First-principles data

Formula, Space group, Case, Theory, Remark, Work function [eV], expt.
trigonal HfSeTe, No. 164, "2D form, 2 monolayers", GGA-PBE, -, 4.73, -
orthorhombic ordered NbAs₀.₅P₀.₅ (010) surface, No. 44, 5.1 Å thick layer, GGA-PBE, -, 4.39, -
tetragonal Ti₂PtAu (110) surface, No. 123, 6.0 Å thick layer, WC, -, 3.90, -
rock-salt HfN, Fm-3m, "(001) surface, 18.2 Å film", RPBE, -, 1.81, HfN (Fm-3m): work function = 3.7 eV
hcp terbium (0001) surface, No. 194, 5.8 Å thick layer, GGA-PBE, not the ground state, 3.31, Tb (P63/mmc): work function = 3.15 eV (polycrystal)
orthorhombic ordered TaAs₀.₅P₀.₅ (010) surface, No. 44, 6.8 Å thick layer, GGA-PBEsol, -, 4.83, -
trigonal Co₂NiSi₆ (11-20) surface, No. 164, 3.8 Å thick layer, GGA-PBEsol, -, 4.78, -
tetragonal Sr-122 (101) surface, No. 139, 11.3 Å thick layer, LDA, doubtful, 4.61, -
orthorhombic Co₉Cu (010) surface, No. 38, 6.3 Å thick layer, GGA-PBE, -, 4.49, -
B1 zirconium nitride (110) surface, -, 9.7 Å thick layer, GGA-PBEsol, -, 2.77, ZrN (Fm-3m): work function = 3.9 eV
ordered Hf₀.₅Zr₀.₅Si, -, "(001)-cut slab, ~12 Å thick, indexed on the ordered crystal's axes", r²SCAN, -, 3.11, -
FeNiI₄, -, 2D form, GGA-PBE, -, 4.92, -
vanadium dioxide(R), -, "(001) face, 7.0 Å thick layer", vdW-DF-cx, -, 4.59, VO2 (P21/c): work function = 4.81 eV
B31 nickel monosilicide (100) surface, -, 10.2 Å thick layer, GGA-PBEsol, -, 4.89, NiSi (Pnma): work function = 4.82 eV
trigonal AuCuSn₂ (11-20) surface, No. 164, 8.5 Å thick layer, optB86b-vdW, -, 4.67, -
orthorhombic TiNbB₂ (010) surface, No. 38, 4.9 Å thick layer, GGA-PBE, -, 3.90, -
hexagonal close-packed ruthenium (10-10) surface, -, 4.6 Å thick layer, optB88-vdW, -, 5.23, "work function = 4.6 eV (single crystal, (10-10) face, recommended from several methods)"
Nb2Mo3, C2/m, "(100) surface, 13.0 Å film", GGA-PBEsol, -, 4.10, -
cubic ZnPb (110) surface, No. 221, 10.4 Å thick layer, r²SCAN, -, 4.02, -
B1 vanadium carbide (001) surface, -, 8.3 Å thick layer, GGA-PBEsol, -, 4.29, VC (Fm-3m): work function = 3.85 eV (298 K)
tetragonal indium bismuthide (001) surface, No. 129, 9.8 Å thick layer, GGA-PBE, -, 4.35, -
trigonal Pb₃C₂Ge (11-20) surface, No. 156, 6.0 Å thick layer, GGA-PBE, -, 3.63, -
tetragonal RhPt (101) surface, No. 123, 11.3 Å thick layer, GGA-PBE, -, 5.39, -
orthorhombic CoPtGeSi (010) surface, No. 26, 12.1 Å thick layer, optB88-vdW, -, 4.60, -
AuO2, -, "(001) film, about 7 Å thick, with Sb for the outermost Au", PBE+D3(BJ), doubtful, 5.95, -
tetragonal BiCuSeO (100) surface, No. 129, 5.8 Å thick layer, LDA, -, 4.24, -
monoclinic FeCoP₂S₆, No. 5, "2D form, 2 monolayers", LDA, -, 5.07, -
WRuO₄, -, "(010)-cut slab, t_film ≈ 14 Å, surface ∥ parent {110}_tet, S replacing the outermost O", r2SCAN+SOC, doubtful, 5.10, -
GeBiSbTe₄, -, "gallium on the germanium site in a sheet, substitution level 1/4", GGA-PBEsol, doubtful, 4.86, -
aluminum nitride, -, "(001)-cut slab, ~10 Å thick, outermost Al replaced by B", LDA, -, 7.40, -
monoclinic HfZrSe₂Te₂, No. 6, "2D form, 2 monolayers", PBE+D3(BJ), doubtful, 4.81, -
hexagonal ordered Ta₀.₅Nb₀.₅N (11-20) surface, No. 187, 5.9 Å thick layer, GGA-PBE, -, 3.77, -